crystal  space group  method  result
Mg3TaN3F  Pm-3m  r2SCAN meta-GGA  width of the transparency window above the lowest plasmon 1.61 eV; hyperbolic bandwidth 0.00 eV; chroma in the L*a*b* color space 58; L* value 50; CIE a* 38; color coordinate b* 44
Sr2Nd4Y2Bi4O6Te  I4/mmm  r2SCAN meta-GGA  width of the transparency window above the lowest plasmon 0.35 eV; hyperbolic bandwidth 1.69 eV; chroma in the L*a*b* color space 33; CIE a* 32; color coordinate b* -5; lowest principal plasma energy 0.08 eV
Li15MgCu8Sn8  F-43m  r2SCAN meta-GGA  width of the transparency window above the lowest plasmon 0.32 eV; hyperbolic bandwidth 0.00 eV; chroma in the L*a*b* color space 56; L* value 49; CIE a* 50; color coordinate b* -27
Y4BiO4Te  P4/mmm  r2SCAN meta-GGA  width of the transparency window above the lowest plasmon 1.11 eV; hyperbolic bandwidth 1.30 eV; chroma in the L*a*b* color space 16; L* value 45; CIE a* -2; color coordinate b* -16
Ca4Sc2O5  P-3m1  r2SCAN meta-GGA  width of the transparency window above the lowest plasmon 2.53 eV; hyperbolic bandwidth 0.13 eV; chroma in the L*a*b* color space 38; L* value 77; CIE a* -6; color coordinate b* 37
Sn2S3  R-3m  r2SCAN+rVV10  width of the transparency window above the lowest plasmon 0.00 eV; hyperbolic bandwidth 0.29 eV; chroma in the L*a*b* color space 8; L* value 61; CIE a* -1; color coordinate b* -7
MgTaN2  P6_3/mmc  r2SCAN meta-GGA  width of the transparency window above the lowest plasmon 1.35 eV; hyperbolic bandwidth 0.12 eV; chroma in the L*a*b* color space 5; L* value 58; CIE a* -4; color coordinate b* -3
HfAl3C3  P63/mmc  r2SCAN meta-GGA  width of the transparency window above the lowest plasmon 0.44 eV; hyperbolic bandwidth 1.37 eV; chroma in the L*a*b* color space 14; L* value 53; CIE a* -3; color coordinate b* -14
Ba2SrLaZr2Ti2N8  P4mm  r2SCAN+rVV10  width of the transparency window above the lowest plasmon 0.00 eV; hyperbolic bandwidth 0.07 eV; chroma in the L*a*b* color space 7; L* value 55; CIE a* -1; color coordinate b* -7
BaSrAg2O4  P4/mmm  r2SCAN meta-GGA  width of the transparency window above the lowest plasmon 0.00 eV; hyperbolic bandwidth 1.70 eV; chroma in the L*a*b* color space 30; L* value 57; CIE a* 16; color coordinate b* 25
BaSnS  P4/nmm  r2SCAN+rVV10  width of the transparency window above the lowest plasmon 0.00 eV; hyperbolic bandwidth 0.33 eV; chroma in the L*a*b* color space 12; L* value 78; CIE a* -1; color coordinate b* 12
Au2Al7N7  P3m1  r2SCAN meta-GGA  width of the transparency window above the lowest plasmon 0.00 eV; hyperbolic bandwidth 0.33 eV; chroma in the L*a*b* color space 13; L* value 57; CIE a* 2; color coordinate b* -13